DFT results

Compound; Space group; Method; Theoretical band gap E_g [eV]; observed
MnRbTe2; I-4m2, tetragonal; HSE06; 0.0; -
K2BaTa2O7; I4/mmm; HSE06; 3.6; -
O2Ti(B); C2/m, monoclinic; HSE06; 4.4; band gap 3.0 eV (TiO2 (B), n-type)
RbCuF3; P4/mbm; HSE06; 4.6; -
NiS4TaV; Imma, orthorhombic; HSE06; 0.0; -
AuNP2Sr6; P21/c, monoclinic; r2SCAN+rVV10; 0.1; -
Ge2MnSc; Immm, orthorhombic; r2SCAN; 0.0; -
CeCs3Pu2Te6; C2/m, monoclinic; HSE06; 1.6; -
La4SnSeS2; P2/m; HSE06; 0.0; -
CoIr2Rh; I-4m2, tetragonal; HSE06; 0.0; -
CdF6Rb2Tl2; C2/m, monoclinic; r2SCAN; 4.1; -
GaKO2; Pbca, orthorhombic; HSE06; 5.0; -
F8Fr2Sb; C2/m, monoclinic; HSE06; 4.2; -
CrFeZr; Amm2, orthorhombic; HSE06; 0.0; -
TlU(AsO4)2; P-3m1; r2SCAN+U; 2.4; -
AgCs3O8Se2; P-3m1, trigonal; r2SCAN; 3.1; -
BaMoN2O; C2221, orthorhombic; HSE06; 1.9; -
B2MnO6Tl; P-1, triclinic; HSE06; 3.0; -
C5H9EuN2O8; C2221, orthorhombic; HSE06; 3.6; -
F6MnRbSc; P312, trigonal; HSE06; 5.6; -
MgMnPd6; I4mm; r2SCAN; 0.0; -
AlMg2Rh3; Cmmm, orthorhombic; r2SCAN; 0.0; -
AgSSeY; Cmm2, orthorhombic; HSE06; 1.8; -
La4Sr3Te8; C2/m, monoclinic; HSE06; 0.0; -